First-principles data

Crystal, Symmetry, Case, Theory, Remark, Result
amorphous Si3N4 with surface densities of 4.3 NH2 and 4.3 NH per nm², -, "HfCl4 adsorbed on a full inhibitor layer of methanesulfonic acid (bound by MeSO3H + NH2* → CH3SO3* + NH3; 3.4 per nm²), less one molecule per cell,, surface cell area 1.16 nm²", transition-state theory on HSE06-D3(BJ)//r2SCAN+rVV10, not checked against measurements; a better pose may have been missed; one patch of a glass that a learned potential made; the slab has a lower form; with estimated vibrations, "Arrhenius activation energy E_a,des for desorption of the intact molecule, T = 250 °C 1.39 eV; log10 of the molecular desorption rate constant in s⁻¹ at 150 °C 1.6; log10 of the molecular desorption rate constant in s⁻¹ at 250 °C 4.8; log10 of the molecular desorption rate constant in s⁻¹ at 350 °C 7.0"
non-crystalline In2O3, -, "reaction In-O + H2O → In-OH + H-O of one molecule with one In-O bond, attack at In 5-fold coordinated by O, leaving O 3-fold coordinated by In at 90° and 143° to the reacting bond, one 2.07 Å bond chosen for low TS and product energies", r2SCAN+rVV10, this method missed its lab check on reaction energies; a learned potential made the glass; other bonds change too; the search is unsure in glasses with a metal; the attacked bond doesn't fully break, "ΔG of reaction at 25 °C, 1 bar per gas -0.05 eV; ΔG of reaction at 400 °C, 1 bar per gas 0.62 eV; ΔG of reaction at 900 °C, 1 bar per gas 1.49 eV"
SiO2(101) surface (α-cristobalite) bearing 4.9 OH/nm² as single silanols, -, "reaction O-Ru(EtCp)* + O3 → O-Ru(EtCpO3)* (oxidant's insertion; following O-H* + Ru(EtCp)(dmpd) → O-Ru(EtCp)* + Hdmpd; the grafted Ru is bonded to one O and one OH of the surface; dmpd = 2,4-dimethylpentadienyl), 1.63 nm² supercell", transition-state theory on HSE06-D3(BJ)//r2SCAN+rVV10, not checked against measurements; a spin crossing wasn't calculated; its electronic state is in doubt; one determinant describes ozone poorly; the surface has already gained unpaired spins, log10 of the rate coefficient in s⁻¹ for crossing the barrier out of the adsorbed state at 100 °C 1.4; log10 of the rate coefficient in s⁻¹ for crossing the barrier out of the adsorbed state at 200 °C 3.9; log10 of the rate coefficient in s⁻¹ for crossing the barrier out of the adsorbed state at 300 °C 5.5; log10 of the rate coefficient in s⁻¹ for crossing the barrier out of the adsorbed state at 400 °C 6.7
monoclinic (P21/c) HfO2 with Ta on 12.5% of the cation sites and compensating vacancies on 3.12% of the cation sites, -, "stress-free, one quasi-random Hf27Ta4O64 cell", HSE06 on r2SCAN+rVV10 geometries, not checked against measurements, calculated band gap (counting any defect levels) 5.2 eV
isolated neutral P–Ge diatomic system, -, "lowest-energy state found, with respect to the isolated atoms", scalar-relativistic LDA, not checked against measurements, two-body interaction energy at 0.2 Å separation 9074.0 eV; two-body interaction energy at 0.25 Å separation 5662.3 eV; two-body interaction energy at 0.3 Å separation 3668.0 eV; two-body interaction energy at 0.35 Å separation 2470.2 eV; two-body interaction energy at 0.4 Å separation 1733.5 eV; two-body interaction energy at 0.45 Å separation 1262.7 eV
wurtzite gallium nitride, P63mc, "W_i, charge +4, atom: N with 1 W at 1.78 Å and 3 Ga at 2.02 to 2.18 Å, 1.8 Å from the defect", PBEsol ΔSCF on r2SCAN geometries, such values missed their lab check, change in nitrogen 1s binding energy from its perfect-crystal value 2.60 eV
the gas-phase dissociative electron attachment e⁻ + CH3CHF2 → CHF2CH2⁻ (as loosely held pieces) + H, -, "parent molecule: 1,1-difluoroethane", B2GP-PLYP-D3(BJ)//ωB97X-D3(BJ), not checked against measurements, thermodynamic threshold energy at 0 K 2.45 eV
gas-phase reaction CH3C(CH3)2CH3 → CH3C(CH2)(CH3)CH3 + H, -, -, ωB97M(2)//PBE0-D3(BJ), not checked against measurements, reaction enthalpy Δ_rH at T = 298 K 431.3 kJ/mol
a-InGaZnO (In:Ga:Zn = 2:1:2), -, "O atom (bonded to 2 In and 2 Zn; 3.67 Å from the defect) (the lower in coupling of 2 such) at interstitial H (charge -1; as H on metal; nearest metals Zn at 1.6 Å, In at 2.0 Å, Zn at 2.8 Å, Zn at 3.5 Å and Zn at 3.6 Å)", r2SCAN, "such values missed their lab check; a learned potential made the glass; usually not the lowest form at this charge; the sign means little, as η is near 1", ¹⁷O C_Q 2.58 MHz; electric field gradient asymmetry parameter 0.91
Pt on Mo's site in free-standing monolayer 2H-MoSe2, -, -, HSE06, "such sites, shapes and spins missed their lab check", "nearest-neighbour Pt–Se distance in charge state +2 2.49 Å; net atomic charge of Pt from Bader analysis, charge state +2 -0.12 e; nearest-neighbour Pt–Se distance in charge state +1 2.44 Å; net atomic charge of Pt from Bader analysis, charge state +1 -0.10 e; nearest-neighbour Pt–Se distance in charge state 0 2.43 Å; net atomic charge of Pt from Bader analysis, charge state 0 -0.08 e"
gaseous ZnMe(OCH2CF3), -, "name: methyl(2,2,2-trifluoroethoxo)zinc", ωB97M-V//ωB97X-D3(BJ), -, positive-ion energy change on relaxing from the neutral's geometry -0.42 eV
the gas-phase dissociation MoSCl2⁺ → MoCl2⁺ + S, -, -, ωB97M-V//ωB97X-D3(BJ), not checked against measurements, energy change on dissociation at 0 K 4.27 eV